First-principles data

ordered Mg0.5Zn0.5Al2O4 (Cm), +0.75% biaxial strain in the (001) plane
functional: r2SCAN
longest center-to-vertex distance in the Al coordination polyhedron: 2.021 angstrom
relative change in the (001) interplanar spacing: -0.755 %

Fe2Ni2Co (R3m)
functional: EAM (force field)
minimum optical phonon frequency ω_min at the Γ point (imaginary modes negative): 69.76 cm-1

ScLuYLaO6 (R3)
functional: r2SCAN
calculated Eg (direct): 4.416 eV

CuAu-ordered Ga0.5Al0.5N
functional: GW (G0W0 from PBE)
calculated Eg (direct): 4.297 eV

Al2Ga2N3P (Cm), +1.2% uniaxial strain along [010]
functional: PBE
atomic volume: 13.5 Å³/atom

Ti3Hf4N7 (R-3m), +4.5% uniaxial strain along [0001]
functional: MACE-MPA-0 (machine-learned potential)
energy difference ΔE with respect to the unstrained lattice: 20.99 meV per atom
σ (uniaxial, tension positive): 13.72 GPa

Pt2CoNi (Cmmm), -1% biaxial strain in the (010) plane
functional: EAM (force field)
energy difference ΔE with respect to the unstrained lattice: 1.300 meV per atom
avg. in-plane stress (+ = tension): -1.631 GPa

NbTiO4 (I-4m2), +2.25% shear strain between [100] and [001]
functional: PBE
magnetization M: 0.10 μB/atom

MoNbN2 (P-6m2), at 2.5 GPa
functional: PBEsol
remark: without LO-TO splitting
maximum zone-center phonon frequency (no LO-TO splitting): 591 cm-1

ordered YIn0.5Ga0.5S3 (P-6m2), at 16 GPa
functional: PBE
calculated Eg (direct): 0.886 eV

Bi2Pt2Te5 (P-3m1)
functional: rev-vdW-DF2
atomic volume: 27.5 Å³/atom

SnSe, 2D form
functional: PBEsol
E_vac − E_VBM: 4.20 eV

WSSe (R3m)
functional: PBE+D3(BJ)
heat of formation: -0.76 eV/atom

NaCs3BrICl2 (P4/mmm)
functional: PBEsol
crystal density: 3.357 g/cm³
mean NN distance: 3.395 angstrom
lattice constant a: 7.139 angstrom
c-axis lattice parameter: 6.790 angstrom
average nearest-neighbor distance at the 6-coordinate Na site: 3.511 angstrom

MgGeSi2N4 (I-4)
functional: PET-OMat-S (machine-learned potential)
stiffness matrix element C11: 257.7 GPa
stiffness matrix element C12: 100.7 GPa
stiffness matrix element C13: 134.2 GPa
stiffness matrix element C33: 154.5 GPa
stiffness matrix element C44: -411.4 GPa

ordered YSc1.5Al0.5N3 (P3m1), +1% biaxial strain in the (0001) plane
functional: LDA
lattice constant a: 3.227 angstrom
c-axis lattice parameter: 15.49 angstrom
crystal density: 5.038 g/cm³
mean NN distance: 2.250 angstrom
minimum first-shell coordination distance d_min of N: 2.157 angstrom
longest center-to-vertex distance in the N coordination polyhedron: 2.357 angstrom

Hf2Ni2GeSi (Pmn21)
functional: MACE-MPA-0 (machine-learned potential)
atomic volume: 15.2 Å³/atom

hcp Sn, at 3 GPa
functional: PBE
dilatation ΔV/V: -5.566 %

SnO (F-43m)
functional: r2SCAN+SOC
remark: doubtful: it includes the strain energy of another functional's geometry
energy relative to the P4/nmm phase: 631.2 meV per atom

cubic ZrBaO3 (Pm-3m), -1.5% biaxial strain in the (001) plane
functional: PBE
static dielectric constant: 70.3
measured: unstrained ZrBaO3 (Pm-3m): static permittivity = 43 (ceramic, at 1 MHz)

Ti2MoFe (P2/m), +1% uniaxial strain along [001]
functional: PBE
magnetization M: 0.11 μB/atom

VTiO3 (R-3), +2% biaxial strain in the (0001) plane
functional: PBE
remark: not the ground state
relative change in the (0001) interplanar spacing: -2.108 %

ordered Cd0.2Hg0.4Zn0.4Te (Imm2)
functional: PET-OMAD-S+D3(BJ) (machine-learned potential)
heat of formation: -0.19 eV/atom

ordered In0.875Al0.125As0.75Sb0.25 (Pm)
functional: r2SCAN
lattice constant a: 7.569 angstrom
unit cell dimension b: 4.356 angstrom
c-axis lattice parameter: 14.48 angstrom
crystal density: 5.386 g/cm³
mean NN distance: 2.622 angstrom
interaxial angle β in the conventional cell: 100.2 degrees